| compound | space group | method | result |
|---|---|---|---|
| hexagonal Nb2Co3Ga | P63/mmc, hexagonal | r²SCAN+SOC | orbital moments (spins along c, Nb) -0.017 μB; orbital moments (spins along c, Ga) 0.001 μB; orbital moments (spins along a, Nb) 0.005 μB; orbital moments (spins along a, Ga) -0.003 μB |
| Ti2CrNi | P4/mmm | r²SCAN+SOC | orbital moments (spins along c, Cr) -0.007 μB; orbital moments (spins along a, Cr) -0.004 μB |
| tetragonal NiRh4AuGa2 | P4/mmm, tetragonal | r²SCAN+SOC | orbital moments (spins along c, Rh) 0.019 μB; orbital moments (spins along a, Rh) 0.024 μB |
| orthorhombic LaCo5 | Cmmm, orthorhombic | r²SCAN+SOC | orbital moments (spins along c, La) -0.023 μB; orbital moments (spins along b, La) -0.021 μB |